Calculated properties

According to a learned potential (on structures that it relaxed and DFT didn't), Li5ScF8 (P4_332) (ion: Li, by: vacancy, directions: 3) has a Li vacancy migration barrier for 3D diffusion (machine-learning potential) of 0.22 eV.